DFT results

Crystal	Space group	Functional	Modulus of rigidity (G) [GPa]	Young's modulus [GPa]	measured
MoMnC	Pna21	r²SCAN	107	269	-
Mn2FeP	Pmmm	r²SCAN	68	169	-
MgSn(AsO4)2	C2/m	r²SCAN	53	130	-
Mn2FeIr	P4/mmm	r²SCAN	88	223	-
Li2RuNbO6	Pc	r²SCAN	88	216	-
LiNbCo2B8	Amm2	r²SCAN	165	404	-
hexagonal trilithium phosphide	P63/mmc	r²SCAN	36	84	-
CuCd2O3	C2/c	r2SCAN+U	48	129	-
Ti3Nb3CdGa	R3	r2SCAN+rVV10	55	147	-
Mg2NiSn	P63/mmc	r²SCAN	43	108	-
CrVO3	R32	r2SCAN+U	56	155	-
ZnSc3HfNb5N10	C2221	r²SCAN	192.9	471	-
BaCrAs	P4/nmm	r2SCAN+rVV10	24	60	-
AlOsO4	Cmmm	r²SCAN	128	326	-
Zn2Ti3O8	P21/c	r²SCAN	35	95	-
nickel monosilicide	C2/m	r²SCAN	94	243	NiSi (Pnma): Young's modulus = 132 GPa (average in polycrystalline thin film)
Zr2TiN2	C2/m	r²SCAN	123	306	-
BiOF	P213	r²SCAN	25	61	-
KVTe2	Cmcm	r²SCAN	18	47	-
aluminium thiophosphate	P-42c	r2SCAN+rVV10	11	28	-
Lu3Fe2Si2As	Cmcm	r²SCAN	63.7	156	-
Hf2Zr2Mn3	P6/mmm	r²SCAN	53	133	-
Fe2ZrO5	C2/c	r²SCAN	79	208	-
Mn3FeIr2	Amm2	r²SCAN	101	252	-